Calculated properties

| Formula | Symmetry | Functional | Result |
|---|---|---|---|
| K₂Nb₃Cl₉ | C2/m | r2SCAN+rVV10 | electric field gradient (EFG) Vzz at potassium nuclei 1.35 ×10²¹ V/m²; (Vxx − Vyy)/Vzz at the K site 0.95; abs(CQ) for K 1.97 MHz; highest K NQR frequency 1.12 MHz |
| Sr₂ZnBiN | P4/mmm | r2SCAN | electric field gradient (EFG) Vzz at nitrogen nuclei 7.36 ×10²¹ V/m²; (Vxx − Vyy)/Vzz at the N site 0.00; abs(CQ) for N 3.64 MHz; highest N NQR frequency 2.73 MHz |
| BaAg₃Cd₂ | P6/mmm | r2SCAN | electric field gradient (EFG) Vzz at barium nuclei 7.09 ×10²¹ V/m²; (Vxx − Vyy)/Vzz at the Ba site 0.00; abs(CQ) for Ba 40.5 MHz; highest Ba NQR frequency 20.2 MHz; electric field gradient (EFG) Vzz at silver nuclei 8.48 ×10²¹ V/m²; (Vxx − Vyy)/Vzz at the Ag site 0.09 |
| PtSe | P4₂/m | r2SCAN | electric field gradient (EFG) Vzz at selenium nuclei -7.80 ×10²¹ V/m²; (Vxx − Vyy)/Vzz at the Se site 0.24 |
| MgZr₂Rh₂ | P4/mbm | r2SCAN | electric field gradient (EFG) Vzz at magnesium nuclei 2.32 ×10²¹ V/m²; (Vxx − Vyy)/Vzz at the Mg site 0.00; abs(CQ) for Mg 11.2 MHz; highest Mg NQR frequency 3.35 MHz; electric field gradient (EFG) Vzz at zirconium nuclei 4.97 ×10²¹ V/m²; (Vxx − Vyy)/Vzz at the Zr site 0.83 |
| RbAgUTe3 | Cmcm | r2SCAN+rVV10 | electric field gradient (EFG) Vzz at rubidium nuclei 0.69 ×10²¹ V/m²; (Vxx − Vyy)/Vzz at the Rb site 0.28; abs(CQ) for Rb 2.23 MHz; highest Rb NQR frequency 1.13 MHz; electric field gradient (EFG) Vzz at silver nuclei -1.70 ×10²¹ V/m²; (Vxx − Vyy)/Vzz at the Ag site 0.42 |
| Sc6Ge2AsSe3 | C2/m | r2SCAN | electric field gradient (EFG) Vzz at germanium nuclei -0.38 ×10²¹ V/m²; (Vxx − Vyy)/Vzz at the Ge site 0.36; abs(CQ) for Ge 1.80 MHz; highest Ge NQR frequency 0.297 MHz; electric field gradient (EFG) Vzz at arsenic nuclei -0.46 ×10²¹ V/m²; (Vxx − Vyy)/Vzz at the As site 1 |
| Y3Pt2Ag | Cmmm | r2SCAN | electric field gradient (EFG) Vzz at silver nuclei -2.91 ×10²¹ V/m²; (Vxx − Vyy)/Vzz at the Ag site 0.72 |
| HfPtAl | P-62m | r2SCAN | electric field gradient (EFG) Vzz at hafnium nuclei 15.3 ×10²¹ V/m²; (Vxx − Vyy)/Vzz at the Hf site 0.91; abs(CQ) for Hf 1244 MHz; highest Hf NQR frequency 243 MHz; electric field gradient (EFG) Vzz at aluminum nuclei 0.52 ×10²¹ V/m²; (Vxx − Vyy)/Vzz at the Al site 0.86 |
| La6Pt2N | P21/c | r2SCAN | electric field gradient (EFG) Vzz at nitrogen nuclei -0.73 ×10²¹ V/m²; (Vxx − Vyy)/Vzz at the N site 0.02; abs(CQ) for N 0.363 MHz; highest N NQR frequency 0.274 MHz |
| CsNH₂SO₃ | Pnma | r2SCAN | electric field gradient (EFG) Vzz at cesium nuclei -3.66 ×10²¹ V/m²; (Vxx − Vyy)/Vzz at the Cs site 0.66; abs(CQ) for Cs 0.303 MHz; highest Cs NQR frequency 0.062 MHz; electric field gradient (EFG) Vzz at nitrogen nuclei -9.04 ×10²¹ V/m²; (Vxx − Vyy)/Vzz at the N site 0.30 |
| CuMg₂V₂O₈ | P2₁/c | r2SCAN | electric field gradient (EFG) Vzz at copper nuclei -14.4 ×10²¹ V/m²; (Vxx − Vyy)/Vzz at the Cu site 0.17; abs(CQ) for Cu 76.6 MHz; highest Cu NQR frequency 38.5 MHz; electric field gradient (EFG) Vzz at magnesium nuclei 0.61 ×10²¹ V/m²; (Vxx − Vyy)/Vzz at the Mg site 0.72 |
| CaLaNi₁₇ | R3m | r2SCAN | electric field gradient (EFG) Vzz at calcium nuclei 1.17 ×10²¹ V/m²; (Vxx − Vyy)/Vzz at the Ca site 0.00; abs(CQ) for Ca 1.16 MHz; highest Ca NQR frequency 0.248 MHz; electric field gradient (EFG) Vzz at lanthanum nuclei 4.25 ×10²¹ V/m²; (Vxx − Vyy)/Vzz at the La site 0.00 |
| Au7Zn3Ga | C2/m | r2SCAN | electric field gradient (EFG) Vzz at gallium nuclei 13.4 ×10²¹ V/m²; (Vxx − Vyy)/Vzz at the Ga site 0.62; abs(CQ) for Ga 55.3 MHz; highest Ga NQR frequency 29.4 MHz |
| Nb₂V₃Mo₃ | Immm | r2SCAN | electric field gradient (EFG) Vzz at niobium nuclei -4.68 ×10²¹ V/m²; (Vxx − Vyy)/Vzz at the Nb site 0.92; abs(CQ) for Nb 36.2 MHz; highest Nb NQR frequency 5.60 MHz |
| SrLaMnNbO₆ | Pc | r2SCAN+U | electric field gradient (EFG) Vzz at strontium nuclei -4.79 ×10²¹ V/m²; (Vxx − Vyy)/Vzz at the Sr site 0.39; abs(CQ) for Sr 35.3 MHz; highest Sr NQR frequency 5.81 MHz; electric field gradient (EFG) Vzz at lanthanum nuclei -10.5 ×10²¹ V/m²; (Vxx − Vyy)/Vzz at the La site 0.35 |